Calculated properties

crystal & symmetry & system & theory & remark & result \\
\hline
CaLaAgTe3 & P21/m & - & PBEsol+D3(BJ) & - & hole mass (harmonic mean over directions) 0.360 m_e \\
Zr$_2$TaMoC$_4$ & No. 1 & point defect $\mathrm{Ti_{Ta}}$, site fraction 1/4 & BLYP & doubtful: it includes the strain energy of another functional's geometry & substitution energy -0.56 eV \\